* bare W(110) surface, reaction Si(OH)(OtBu)3 → Si(OtBu)3* + OH* (Si(OH)(OtBu)3 = tris(tert-butoxy)(hydroxy)silane) at a full inhibitor layer of (dimethylamino)trimethylsilane (bound by SiMe3(NMe2) → SiC5H14N* + ½ H2; 2.0 per nm²), less one molecule per cell,, in-plane cell area 1.48 nm², pressure of the gas 10 Pa: transition-state theory on r2SCAN+rVV10 (remark: not checked against measurements; the product can fall back, so it assumes a further step that takes 1 s; with estimated vibrations) log10 of the net rate per site in s⁻¹, ignoring competing reactions (150 °C) -2.3, log10 of the net rate per site in s⁻¹, ignoring competing reactions (250 °C) -3.8, log10 of the net rate per site in s⁻¹, ignoring competing reactions (350 °C) -5.8
* bare Ru(0001), reaction TiBr4 → TiBr3* + Br* at a full inhibitor layer of (dimethylamino)trimethylsilane (bound by SiMe3(NMe2) → SiC5H14N* + ½ H2; 1.9 per nm²), 1.57 nm² cell, gas at 10 Pa: transition-state theory on optB88-vdW//r2SCAN+rVV10 (remark: not checked against measurements; from a constrained structure, not a true saddle; the adsorbed precursor is ionized, so this holds only at about one per cell; the inhibitors move aside, over an unknown barrier; the top may be a constrained point on the way into the layer; with estimated vibrations) Arrhenius activation energy of the reaction from the adsorbed state (400 °C) 0.34 eV, log10 of the rate constant of the reaction from the adsorbed state in s⁻¹ (400 °C) 10.3, log10 of the forward rate per site in s⁻¹, ignoring the reverse reaction (400 °C) 3.0
* bare TiN(100) versus amorphous Si3N4 with 4.3 NH2 and 4.3 NH per nm², initial uptake of dicarbonyl(cyclopentadienyl)(ethyl)ruthenium with no inhibitor, precursor at 10 Pa: transition-state theory on optB88-vdW//r2SCAN+rVV10 (no better than guessing on published processes) (remark: r2SCAN+rVV10 missed its lab check on sticking probabilities; first steps on ideal surfaces, not a film's selectivity; one patch of a glass that a learned potential made; the limits are for a further step that takes 1 s or no time; the slab has a lower form; this approach missed its lab check on selectivity; uptake on TiN(100) may be too high) lower limit of log10 of the uptake rate on TiN(100) over that on Si3N4 (150 °C) 9.4, lower limit of log10 of the uptake rate on TiN(100) over that on Si3N4 (250 °C) 7.9, lower limit of log10 of the uptake rate on TiN(100) over that on Si3N4 (350 °C) 6.9, upper limit of log10 of the uptake rate on TiN(100) over that on Si3N4 (150 °C) 10.5, upper limit of log10 of the uptake rate on TiN(100) over that on Si3N4 (250 °C) 9.7, upper limit of log10 of the uptake rate on TiN(100) over that on Si3N4 (350 °C) 8.2
* bare W-terminated WC(0001), reaction [C6H6N]* + Ru(tmm)(CO)3 → [C6H6N]Ru(tmm)(CO)2* + CO (Ru(tmm)(CO)3 = tricarbonyl(trimethylenemethane)ruthenium) at a full inhibitor layer of aniline (bound by aniline → C6H6N* + ½ H2; 3.4 per nm²), less one molecule per cell,, in-plane cell area 0.88 nm², pressure of the gas 10 Pa: transition-state theory on rev-vdW-DF2//r2SCAN+rVV10 (remark: not checked against measurements; from a constrained structure, not a true saddle; the layer has a lower form; with estimated vibrations) log10 of the rate constant of the reaction from the adsorbed state in s⁻¹ (250 °C) -10.7
* bare Cu(111) surface, reaction Co(CO)3(NO) → Co(CO)2(NO)* + CO* at a full inhibitor layer of aniline (bound by aniline → C6H6N* + ½ H2; 5.4 per nm²), less one molecule per cell,, 1.48 nm² supercell: r2SCAN+rVV10 (remark: not checked against measurements) reaction energy (from the separated reactants to the adsorbed products) 0.70 eV
* Si(100)-(2×1), with one H on each dimer atom, carrying the product of MoOCl4 → MoOCl3* + Cl* (opening one of the surface's Si-Si bonds), reaction MoCl3(μ-O)* + H2 → MoHCl2(μ-O)* + HCl, 1.18 nm² supercell: HSE06-D3(BJ)//r2SCAN+rVV10 (remark: not checked against measurements; a lower path may exist; the precursor's own reaction is doubtful) activation barrier (from the adsorbed state) 1.06 eV, transition-state energy (relative to the separated reactants) 0.98 eV, largest barrier from a minimum on the path itself 1.24 eV
* amorphous HfO2 with 6.7 OH per nm², reaction O-[C3H9Si]* + HfCp(OMe)3 → O-Hf(C5H5)(OMe)2* + [C3H9Si]OMe (HfCp(OMe)3 = (cyclopentadienyl)trimethoxohafnium) at a full inhibitor layer of (dimethylamino)trimethylsilane (bound by SiMe3(NMe2) + H* → SiC3H9* + C2H7N; 2.5 per nm²), less one molecule per cell,, 1.19 nm² cell: optB88-vdW//r2SCAN+rVV10 (remark: not checked against measurements; from a constrained structure, not a true saddle; one patch of a glass that a learned potential made) transition-state energy (relative to the separated reactants) -0.38 eV, activation barrier (from the adsorbed state) 1.27 eV
* α-cristobalite SiO2(101) surface with a single-silanol density of 4.9 nm⁻², bis(cyclopentadienyl)ruthenium adsorbed, 1.63 nm² supercell: optB88-vdW//r2SCAN+rVV10 (remark: not checked against measurements) molecular adsorption energy (negative if bound) -0.93 eV